First-principles data

Interstitial Si in α-quartz SiO2 (P3221) (net spin 0 μB at charge +4 and 1 μB at charge +3, in a metastable form at charge +4) was studied in HSE06 hybrid DFT (remark: one charge is never the lowest (negative U); an unsure charge correction; one vibration describes it poorly; such values missed their lab check), where its Huang–Rhys factor in charge state +4, starting from the geometry of charge state +3 equals 89, its energy of the effective phonon mode at charge +4, 1D configuration coordinate for the +4/+3 transition equals 32 meV, its Huang–Rhys factor in charge state +3, starting from the geometry of charge state +4 equals 120, its energy of the effective phonon mode at charge +3, 1D configuration coordinate for the +4/+3 transition equals 19 meV and its emission linewidth at 0 K for electron capture by the +4 charge state equals 0.51 eV.